Calculated properties

Compound; Space group; System; Theory; Remark; Result; experiment
Li2PbSn; P4/mmm; +3% uniaxial strain along [110]; DFT-PBE; doubtful; strain energy 3.069 meV per atom; -
La2PtO4; I4/mmm; at 2 GPa; revPBE; doubtful; D(E) averaged from about 0.2 eV below to about 0.2 eV above EF 0.311 states/eV per atom; -
PbCdSSe; Pmm2; -; DFT-r2SCAN; -; D(E) averaged from about 0.2 eV below to about 0.2 eV above EF 0.027 states/eV per atom; -
Ge1 Mg2 O6 Sn1; R3; -; DFT-r2SCAN; -; electron band mass 0.34 m_0; -
yavapaiite-type BaGeP2O8; -; -3% [100] uniaxial strain, lateral dimensions fixed; DFT-PBEsol; -; "average nearest-neighbour interatomic distance 1.660 Å; minimum first-shell distance around P 1.520 Å; distance from P to its farthest first-shell neighbor 1.562 Å"; -
B20 manganese silicide; P213; uniaxially strained by +1% along [110]; DFT-PBE; -; total magnetic moment per atom 0.5 μ_B/atom; "unstrained MnSi (B20, P213): saturation moment per atom = 0.2 μB (spontaneous moment per Mn; helimagnetic in zero field)"
Mg3Al4; C2/m; +2% biaxial strain in the (001) plane, other dimensions held; DFT-PBE; -; calculated energy gap 0.0 eV; -
As2 Ga2 In2 P1 Sb1; Pmm2; uniaxially strained by -0.8% along [001]; DFT-PBEsol; -; mean atomic volume 26 A^3/atom; -
Al3P2As; P3m1; -3.6% uniaxial strain along [0001], other dimensions held; GFN1-xTB (tight binding); -; "strain energy 12.00 meV per atom; σ (uniaxial, tension positive) -5.097 GPa"; -
Ca1 Na2 O4 Sn1; C2/m; (010) biaxial strain, ε = +0.8%; DFT (LDA); -; mean atomic volume 12 A^3/atom; -
Co1 Cu3; Pmmm; -; MACE-MPA-0 (machine-learned potential); -; heat of formation 0.1 eV atom⁻¹; -
Ir2AgCuAl12; P3m1; at 20 GPa; rSCAN; -; calculated energy gap 0.0 eV; -
Mg2 Mn2 O9 Ta2; P-3c1; -; PBE+U; -; "length of lattice vector a 5.277 Å; cell parameter along the c axis 14.48 Å"; -
pyrite-type iridium(IV) oxide; -; -; WC; -; D(E) averaged from about 0.4 eV below to about 0.4 eV above EF 0.618 states/eV per atom; -
Cd2 Hg1 S3; Imm2; -; DFT-PBEsol; -; calculated energy gap 0.5 eV; -
Cs2 F6 Ni1 Tl1; Fm-3m; -; PBE+U; -; length of lattice vector a 9.006 Å; -